First-principles data

Q: What does a mean-field microkinetic model on r2SCAN+rVV10//rev-vdW-DF2 (worse than guessing on published processes) give for thermal ALD of Ru on Ru(10-15) from Ru(C2H5)Cp(CO)2, then H2 (doses: 10 Pa for 2 s then 100 Pa for 10 s, with 5 s purges) (remark: this model missed its lab check; every site acts as a step edge in the model; the precursor already loosens a ligand as it lands; the model has no sink for the precursor's carbon, so any that stays limits growth; no growth of Ru; that may be false, as this functional puts deposition too far uphill)?
A: The net per-cycle Ru growth at 100 °C is 0.00 atoms/nm² and the net per-cycle Ru growth at 200 °C is 0.00 atoms/nm².

Q: What does a mean-field microkinetic model on r2SCAN+rVV10//rev-vdW-DF2 (worse than guessing on published processes) give for thermal ALD of RuSi using [RuCl2(CO)3]2 followed by SiH3N(CH3)2 on Ru/Si-terminated CsCl-type RuSi(110) (doses: 10 Pa for 2 s then 100 Pa for 10 s, with 5 s purges) (remark: this model missed its lab check; growth from the precursor alone may be false; the model has no sink for the precursor's carbon, so any that stays limits growth; some by-products' volatility is assumed; saturation is unsure, as dense layers rebuild the surface; self-limited growth, off the film's composition, with solid C favoured; the amount may depend on the film's assumed reach)?
A: The net per-cycle Ru growth at 300 °C is 12 atoms/nm² and the net per-cycle Si growth at 300 °C is 18 atoms/nm².